B-doped Si (10^20.16 cm⁻³) grown at 900 °C / our DFT code (r2SCAN) / log₁₀ of the free-hole density n_h in cm⁻³: 20.16 / acceptor transition level relative to the VBM: 0.0274 eV / log₁₀ solid solubility (cm⁻³): 19.62 / supersaturation (μ − μ_sat): 0.236 eV
Al-doped Ge (10^19 cm⁻³) grown at 800 °C / VASP (PBEsol with hybrid band edges) / log₁₀ of the free-hole density n_h in cm⁻³: 19.00 / acceptor transition level relative to the VBM: 0.00694 eV / log₁₀ solid solubility (cm⁻³): 20.35 / supersaturation (μ − μ_sat): -0.649 eV
Nb-doped (10^19.8 cm⁻³) WS2 alloyed with 50% WSe2 and grown at 600 °C with an anion share of 0.7 / VASP (PBEsol with hybrid band edges) / log₁₀ of the free-hole density n_h in cm⁻³: 18.82 / supersaturation (μ − μ_sat): -0.231 eV
Si with 25% Ge, doped with 10^20.44 cm⁻³ Ga, grown at 900 °C / our DFT code (r2SCAN) / log₁₀ of the free-hole density n_h in cm⁻³: 20.44 / log₁₀ solid solubility (cm⁻³): 20.44 / supersaturation (μ − μ_sat): 0.00227 eV
P-doped ZnTe (10^16.05 cm⁻³) grown at 575 °C with an anion share of 1 / VASP (PBEsol with hybrid band edges) / log₁₀ of the free-hole density n_h in cm⁻³: 16.37 / acceptor transition level relative to the VBM: 0.0447 eV / supersaturation (μ − μ_sat): -0.292 eV
Nb-doped WSe2 (10^19 cm⁻³) grown at 1100 °C with an anion share of 0.55 / HSE06 defect energies in mass action / log₁₀ of the free-hole density n_h in cm⁻³: 18.17 / log₁₀ solid solubility (cm⁻³): 21.03 / supersaturation (μ − μ_sat): -1.20 eV
Be-doped BP (10^18.25 cm⁻³) grown at 1100 °C with an anion share of 0.5 / our DFT code (r2SCAN) / log₁₀ of the free-hole density n_h in cm⁻³: 18.04 / acceptor transition level relative to the VBM: 0.0727 eV / supersaturation (μ − μ_sat): -0.360 eV
GaSb grown in a hydrogen ambient (10^−1 bar, 700 °C, anion share 0.2) with Zn at a doping level of 10^20.1 cm⁻³ and given a post-growth anneal at 400 °C / VASP (PBEsol) / log₁₀ of the free-hole density n_h in cm⁻³: 20.12 / acceptor transition level relative to the VBM: 0.0105 eV / log₁₀ solid solubility (cm⁻³): 20.61 / supersaturation (μ − μ_sat): -0.341 eV
Be-doped GaAs (10^17.8 cm⁻³) grown at 600 °C with an anion share of 0.6 / HSE (33% exact exchange) defect energies in mass action / log₁₀ of the free-hole density n_h in cm⁻³: 17.75 / log₁₀ solid solubility (cm⁻³): 19.53 / supersaturation (μ − μ_sat): -0.612 eV
Na-doped SnS (10^19.5 cm⁻³) grown at 700 °C with an anion share of 0.85 / VASP (PBEsol with hybrid band edges) / log₁₀ of the free-hole density n_h in cm⁻³: 19.81 / acceptor transition level relative to the VBM: 0.00140 eV / log10 of the compensating charge concentration in cm⁻³: 15.09 / supersaturation (μ − μ_sat): -0.401 eV
Cd-doped (10^18.65 cm⁻³) GaAs alloyed with 25% AlAs and grown at 400 °C with an anion share of 0.39 / VASP (PBEsol) / log₁₀ of the free-hole density n_h in cm⁻³: 18.44 / supersaturation (μ − μ_sat): 0.231 eV
GaSb grown in a hydrogen ambient (10^−1 bar, 700 °C, anion share 1) with Be at a doping level of 10^19.8 cm⁻³ and given a post-growth anneal at 400 °C / our DFT code (r2SCAN) / log₁₀ of the free-hole density n_h in cm⁻³: 19.80 / acceptor transition level relative to the VBM: 0.00997 eV / log₁₀ solid solubility (cm⁻³): 20.65 / supersaturation (μ − μ_sat): -0.524 eV
Cd-doped GaSb (10^18.82 cm⁻³) grown at 550 °C with an anion share of 0.45 / HSE (33% exact exchange) defect energies in mass action / log₁₀ of the free-hole density n_h in cm⁻³: 18.82 / supersaturation (μ − μ_sat): -0.334 eV
MoS2, doped with 10^20.7 cm⁻³ Nb, grown at 1100 °C with anion share 0.9 / VASP (PBEsol) / log₁₀ of the free-hole density n_h in cm⁻³: 20.70 / acceptor transition level relative to the VBM: 0.0980 eV / log₁₀ solid solubility (cm⁻³): 21.00 / supersaturation (μ − μ_sat): -0.250 eV
Nb-doped WS2 (10^20.7 cm⁻³) grown at 1100 °C with an anion share of 0.8 / VASP (PBEsol) / log₁₀ of the free-hole density n_h in cm⁻³: 20.70 / acceptor transition level relative to the VBM: 0.110 eV / supersaturation (μ − μ_sat): -0.184 eV
GaP, doped with 10^18.7 cm⁻³ Be, grown at 500 °C with anion share 0.5 / our DFT code (r2SCAN) / log₁₀ of the free-hole density n_h in cm⁻³: 18.69 / acceptor transition level relative to the VBM: 0.0392 eV / supersaturation (μ − μ_sat): -0.144 eV
InP grown in a hydrogen ambient (10^−1 bar, 950 °C, anion share 0.33) with Zn at a doping level of 10^18.3 cm⁻³ and given a post-growth anneal at 475 °C / VASP (PBEsol with hybrid band edges) / log₁₀ of the free-hole density n_h in cm⁻³: 18.19 / log10 of the compensating charge concentration in cm⁻³: 16.69 / log₁₀ solid solubility (cm⁻³): 19.66 / supersaturation (μ − μ_sat): -0.373 eV
K-doped SnSe (10^20.3 cm⁻³) grown at 600 °C with an anion share of 1 / our DFT code (r2SCAN) / log₁₀ of the free-hole density n_h in cm⁻³: 20.39 / acceptor transition level relative to the VBM: 0.00177 eV / log10 of the compensating charge concentration in cm⁻³: 16.37 / log₁₀ solid solubility (cm⁻³): 19.03 / supersaturation (μ − μ_sat): 0.268 eV
GaSe doped to 10^17.56 cm⁻³ with cadmium and grown at 900 °C in 10^−2.5 bar of hydrogen with the anion chemical potential a fraction 0.75 of the way from the anion-poor to the anion-rich limit / VASP (PBEsol) / log₁₀ of the free-hole density n_h in cm⁻³: 16.66 / log10 of the compensating charge concentration in cm⁻³: 17.48 / supersaturation (μ − μ_sat): -0.348 eV
Mg-doped Cu2O (10^17.7 cm⁻³) grown at 625 °C with an anion share of 1 / our DFT code (r2SCAN) / log₁₀ of the free-hole density n_h in cm⁻³: 19.20 / acceptor transition level relative to the VBM: 0.145 eV
silicon grown at 1200 °C under a hydrogen partial pressure of 10^−3 bar with gallium and tin concentrations of 10^20.1 and 10^20 cm⁻³ respectively / HSE (25% exact exchange in Si, 33% in Ge) defect energies with mass action / log₁₀ of the free-hole density n_h in cm⁻³: 20.10
Ge–35% Si alloy with gallium doping of 10^20.37 cm⁻³, grown at 900 °C under a hydrogen partial pressure of 10^−1.5 bar and post-annealed at 650 °C / HSE (25% exact exchange in Si, 33% in Ge) defect energies with mass action / log₁₀ of the free-hole density n_h in cm⁻³: 20.37
BAs grown in a hydrogen ambient (10^−3 bar, 900 °C, anion share 0) with Be at a doping level of 10^19.43 cm⁻³ and given a post-growth anneal at 575 °C / VASP (PBEsol with hybrid band edges) / log₁₀ of the free-hole density n_h in cm⁻³: 19.43 / acceptor transition level relative to the VBM: 0.0474 eV / log10 of the compensating charge concentration in cm⁻³: 12.3 / supersaturation (μ − μ_sat): 0.0999 eV
Nb-doped (10^18 cm⁻³) MoSe2 alloyed with 40% WSe2 and grown at 1100 °C with an anion share of 0.65 / VASP (PBEsol with hybrid band edges) / log₁₀ of the free-hole density n_h in cm⁻³: 17.35 / acceptor transition level relative to the VBM: 0.144 eV / log₁₀ solid solubility (cm⁻³): 20.80 / supersaturation (μ − μ_sat): -1.37 eV